First-principles data

r²SCAN run on CeMgPt [P6̄2m] finished: interband ε2 (3 eV) = 7.9, interband ε2 (5 eV) = 7.5
r2SCAN+rVV10 run on WMoTeS₃ [P3m1] finished: interband ε2 (3 eV) = 14, interband ε2 (5 eV) = 12